Simulation summary

In-Ga-Zn oxide (amorphous, 10:1:1 metal atomic ratio), In atom (bonded to 6 O at 2.12 to 2.33 Å), quenched, defect-free, sample ID 3 by LAK on r2SCAN geometries (remark: such values missed their lab check, which had only other elements; a learned potential made the glass) -> ¹¹⁵In C_Q 156 MHz
low-density a-InGaZnO4 (ρ = 5.53 g/cm³), In atom (bonded to 4 O; to 5 O without the defect; 2.19 Å from the defect) at an O vacancy (charge 0; the missing O was bonded to 1 In, 1 Ga and 2 Zn; nearest metals Ga at 1.6 Å, Zn at 1.8 Å, In at 2.2 Å, Zn at 2.6 Å and Ga at 3.5 Å) by HSE06 on r2SCAN geometries (remark: such values missed their lab check, which had only other elements; a learned potential made the glass) -> ¹¹⁵In C_Q -181 MHz
amorphous ternary oxide containing indium and gallium in a mole ratio of 1 to 1, In atom (bonded to 5 O at 2.06 to 2.43 Å), quenched, defect-free, sample ID 4 by r²SCAN (remark: such values missed their lab check, which had only other elements; a learned potential made the glass) -> ¹¹⁵In C_Q -166 MHz, quadrupole asymmetry parameter η 0.72
amorphous ternary oxide containing indium and zinc in a mole ratio of 5 to 1, In atom (bonded to 5 O; 3.78 Å from the defect) at an O vacancy holding one H (charge +1; as H on metal; the missing O was bonded to 4 In and 1 Zn; nearest metals Zn at 1.9 Å, In at 2.4 Å, In at 2.6 Å, In at 2.8 Å and In at 2.8 Å) by r²SCAN (remark: such values missed their lab check, which had only other elements; a learned potential made the glass; the sign means little, as η is near 1) -> ¹¹⁵In C_Q -297 MHz, quadrupole asymmetry parameter η 0.90
amorphous ternary oxide containing indium and gallium in a mole ratio of 2 to 1, In atom (bonded to 6 O; 3.08 Å from the defect) at an O vacancy holding two H (charge +2; as one H on metal and a hydroxyl; the missing O was bonded to 3 In and 1 Ga; nearest metals In at 2.1 Å, Ga at 2.1 Å, In at 2.4 Å, In at 2.6 Å and In at 3.3 Å) by LAK on r2SCAN geometries (remark: such values missed their lab check, which had only other elements; a learned potential made the glass) -> ¹¹⁵In C_Q 130 MHz
amorphous In-Ga-Zn oxide (In:Ga:Zn = 3:1:2), In atom (bonded to 4 O; to 5 O without the defect; 3.44 Å from the defect) at interstitial H (charge +1; as a hydroxyl; nearest metals Zn at 2.2 Å, Ga at 2.5 Å, Ga at 2.8 Å, Zn at 2.8 Å and In at 3.0 Å) by r²SCAN (remark: such values missed their lab check, which had only other elements; a learned potential made the glass) -> ¹¹⁵In C_Q 106 MHz, quadrupole asymmetry parameter η 0.10
amorphous ternary oxide containing indium and zinc in a mole ratio of 1 to 1, In atom (bonded to 5 O at 2.04 to 2.26 Å), quenched, defect-free, sample ID 4 by HSE06 on r2SCAN geometries (remark: such values missed their lab check, which had only other elements; a learned potential made the glass) -> ¹¹⁵In C_Q 121 MHz
In2O3 in the amorphous phase, In atom (bonded to 6 O; to 5 O without the defect; 3.84 Å from the defect) at an O vacancy holding one H (charge +1; as H on metal; the missing O was bonded to 4 In; nearest metals In at 2.2 Å, In at 2.2 Å, In at 2.4 Å, In at 2.6 Å and In at 3.6 Å) by HSE06 on r2SCAN geometries (remark: such values missed their lab check, which had only other elements; a learned potential made the glass; includes a lasting rearrangement of the glass; the sign means little, as η is near 1) -> ¹¹⁵In C_Q 273 MHz
amorphous ternary oxide containing indium and gallium in a mole ratio of 3 to 1, In atom (bonded to 6 O at 2.14 to 2.40 Å), quenched, defect-free, sample ID 4 by LAK on r2SCAN geometries (remark: such values missed their lab check, which had only other elements; a learned potential made the glass) -> ¹¹⁵In C_Q 119 MHz
amorphous ternary oxide containing indium and zinc in a mole ratio of 1 to 5, In atom (bonded to 5 O; 3.80 Å from the defect) at an O vacancy holding one H (charge +1; as H on metal; the missing O was bonded to 3 In; nearest metals In at 2.1 Å, In at 2.2 Å, In at 2.9 Å, In at 3.5 Å and Zn at 3.6 Å) by LAK on r2SCAN geometries (remark: such values missed their lab check, which had only other elements; a learned potential made the glass) -> ¹¹⁵In C_Q -204 MHz
amorphous In-Ga-Zn oxide (In:Ga:Zn = 3:1:1), In atom (bonded to 6 O; 2.91 Å from the defect) at interstitial H (charge +1; as a hydroxyl; nearest metals In at 2.5 Å, Ga at 2.6 Å, In at 2.7 Å, In at 2.7 Å and In at 2.8 Å) by LAK on r2SCAN geometries (remark: such values missed their lab check, which had only other elements; a learned potential made the glass) -> ¹¹⁵In C_Q -268 MHz
In-Ga-Zn oxide (amorphous, 4:1:1 metal atomic ratio), In atom (bonded to 6 O at 2.12 to 2.26 Å), quenched, defect-free, sample ID 3 by HSE06 on r2SCAN geometries (remark: such values missed their lab check, which had only other elements; a learned potential made the glass; the sign means little, as η is near 1) -> ¹¹⁵In C_Q 121 MHz
In-Ga-Zn oxide (amorphous, 1:4:1 metal atomic ratio), In atom (neighbours O at 2.01, 2.03, 2.12, 2.17 and 2.57 Å; nearest metal Ga at 3.05 Å; 2.51 Å from the defect) at an O vacancy (charge +2; the missing O was bonded to 2 In and 1 Ga; nearest metals Ga at 2.2 Å, In at 2.5 Å, In at 2.6 Å, Ga at 3.1 Å and In at 3.4 Å) by HSE06 on r2SCAN geometries (remark: such values missed their lab check, which had only other elements; a learned potential made the glass) -> ¹¹⁵In C_Q 340 MHz, quadrupole asymmetry parameter η 0.45
amorphous In-Ga-Zn oxide (In:Ga:Zn = 1:3:2), In atom (bonded to 6 O; 3.53 Å from the defect) at an O vacancy holding one H (charge -1; as H on metal; the missing O was bonded to 1 In and 2 Ga; nearest metals Ga at 1.5 Å, Ga at 1.7 Å, In at 2.7 Å, Zn at 3.1 Å and In at 3.5 Å) by LAK on r2SCAN geometries (remark: such values missed their lab check, which had only other elements; a learned potential made the glass; metals trap two of the electrons, and in HSE06 such forms are almost never as stable as charge +1) -> ¹¹⁵In C_Q 97 MHz
In-Ga-Zn oxide (amorphous, 4:2:3 metal atomic ratio), In atom (bonded to 5 O; 3.81 Å from the defect) at an O vacancy holding one H (charge +1; as H on metal; the missing O was bonded to 3 In and 1 Zn; nearest metals In at 2.1 Å, In at 2.3 Å, Zn at 2.4 Å, In at 2.7 Å and Zn at 3.1 Å) by HSE06 on r2SCAN geometries (remark: such values missed their lab check, which had only other elements; a learned potential made the glass) -> ¹¹⁵In C_Q -187 MHz
In-Ga-Zn oxide (amorphous, 2:1:2 metal atomic ratio), In atom (bonded to 6 O; 3.78 Å from the defect) at an O vacancy holding one H (charge +1; as H on metal; the missing O was bonded to 1 In, 1 Ga and 1 Zn; nearest metals Ga at 1.6 Å, Zn at 2.0 Å, In at 2.4 Å, Zn at 3.5 Å and Zn at 3.7 Å) by LAK on r2SCAN geometries (remark: such values missed their lab check, which had only other elements; a learned potential made the glass) -> ¹¹⁵In C_Q 151 MHz
In-Ga-Zn oxide (amorphous, 2:1:1 metal atomic ratio), In atom (bonded to 5 O; to 6 O without the defect; 2.47 Å from the defect) at an O vacancy (charge +2; the missing O was bonded to 2 In and 2 Zn; nearest metals Zn at 2.2 Å, Zn at 2.4 Å, In at 2.5 Å, In at 2.7 Å and Ga at 2.9 Å) by LAK on r2SCAN geometries (remark: such values missed their lab check, which had only other elements; a learned potential made the glass; includes a lasting rearrangement of the glass) -> ¹¹⁵In C_Q 321 MHz
In-Ga-Zn oxide (amorphous, 2:1:3 metal atomic ratio), In atom (bonded to 5 O; 3.62 Å from the defect) at interstitial H (charge -1; as H on metal; nearest metals In at 1.8 Å, In at 2.5 Å, In at 2.9 Å, In at 3.2 Å and Zn at 3.3 Å) by r²SCAN (remark: such values missed their lab check, which had only other elements; a learned potential made the glass; usually not the lowest form at this charge) -> ¹¹⁵In C_Q -227 MHz, quadrupole asymmetry parameter η 0.75
In-Ga-Zn oxide (amorphous, 1:1:2 metal atomic ratio), In atom (with a share of the trapped electrons; neighbours O at 2.16, 2.19, 2.30, 2.56 and 2.57 Å; nearest metal Zn at 2.77 Å; 2.01 Å from the defect) at an O vacancy (charge 0; the missing O was bonded to 2 In and 2 Zn; nearest metals Zn at 1.7 Å, In at 2.0 Å, In at 2.1 Å, Zn at 2.4 Å and In at 3.2 Å) by HSE06 on r2SCAN geometries (remark: such values missed their lab check, which had only other elements; a learned potential made the glass) -> ¹¹⁵In C_Q -321 MHz, quadrupole asymmetry parameter η 0.53
amorphous ternary oxide containing indium and gallium in a mole ratio of 1 to 2, In atom (bonded to 7 O at 2.05 to 2.56 Å), quenched, defect-free, sample ID 1 by LAK on r2SCAN geometries (remark: such values missed their lab check, which had only other elements; a learned potential made the glass; the sign means little, as η is near 1) -> ¹¹⁵In C_Q -156 MHz
In-Ga-Zn oxide (amorphous, 5:1:6 metal atomic ratio), In atom (bonded to 5 O; 2.73 Å from the defect) at interstitial H (charge +1; as a hydroxyl; nearest metals Zn at 2.6 Å, In at 2.7 Å, In at 2.7 Å, In at 2.9 Å and Zn at 2.9 Å) by LAK on r2SCAN geometries (remark: such values missed their lab check, which had only other elements; a learned potential made the glass) -> ¹¹⁵In C_Q -185 MHz
In-Ga-Zn oxide (amorphous, 5:1:3 metal atomic ratio), In atom (bonded to 5 O; 2.66 Å from the defect) at an O vacancy holding one H (charge +1; as H on metal; the missing O was bonded to 3 In and 1 Zn; nearest metals In at 2.0 Å, In at 2.2 Å, Zn at 2.2 Å, In at 2.7 Å and In at 3.5 Å) by r²SCAN (remark: such values missed their lab check, which had only other elements; a learned potential made the glass) -> ¹¹⁵In C_Q -44 MHz, quadrupole asymmetry parameter η 0.36
amorphous In-Ga-Zn oxide (In:Ga:Zn = 1:2:1), In atom (bonded to 5 O; 3.55 Å from the defect) at an O vacancy holding two H (charge +2; as one H on metal and a hydroxyl; the missing O was bonded to 1 In, 2 Ga and 1 Zn; nearest metals Ga at 1.7 Å, Ga at 2.2 Å, In at 2.4 Å, Zn at 2.5 Å and Zn at 3.6 Å) by HSE06 on r2SCAN geometries (remark: such values missed their lab check, which had only other elements; a learned potential made the glass) -> ¹¹⁵In C_Q 245 MHz